[PBEsol] (110)-oriented tetragonal ordered PbS₀.₈Te₀.₂ surface (I4/m), 13.4 Å slab: valence band maximum below the vacuum level = 4.3 eV
[r2SCAN] orthorhombic ordered Sc₀.₆Al₀.₂In₀.₂N (Cmcm) (remark: doubtful): hole eff. mass (directional harmonic avg.) = 0.505 mₑ
[WC] tetragonal Li₄SrN₂ (lithium strontium nitride) (I4₁/amd): atomic volume = 14 Å³ per atom
[r2SCAN] MgGeO2 (Pnma), (001) surface, 5.0 Å film: E_vac − E_CBM = 2.9 eV